Computed values

Q: What does DFT (PBEsol) give for Li4 Mo1 Pd1 Si2 [P-4m2, #115]?
A: The volumetric mass density is 4.37 g/cm^3 and the D(EF) is 0.34 per eV per atom.

Q: What does DFT (PBEsol) give for Ca1 Cd1 Li1 [Pnma, #62]?
A: The volumetric mass density is 3.56 g/cm^3 and the D(EF) is 0.71 per eV per atom.

Q: What does r2SCAN+rVV10 give for RbAlS8 [I-4]?
A: The volumetric mass density is 2.14 g/cm^3, the energy relative to competing phases is 152 meV/atom and the crystal binding energy relative to isolated atoms is 3.38 eV atom⁻¹.

Task: estimate the DFT (r2SCAN) result for CaW2Al4 [I4/mmm].
Answer: volumetric mass density 7.08 g/cm^3 and D(EF) 0.52 per eV per atom